Calculated properties

[OFR2] orthorhombic NbSi (No. 62) (remark: doubtful: it includes the strain energy of another functional's geometry): E − E(Cmcm) = 16.56 meV/atom
[PET-OMat-S (machine-learned potential)] wolframite-type InVO4 (P2/c): E − E(Cmcm) = 42.47 meV/atom